Computed values

MgCdS2 in P-4m2 by HSE => calculated direct gap E_g,dir 3.142 eV, shear modulus (VRH average) 19.79 GPa, Young's modulus (Voigt–Reuss–Hill average) 53.42 GPa, C11 92.91 GPa, C12 34.45 GPa, C13 51.72 GPa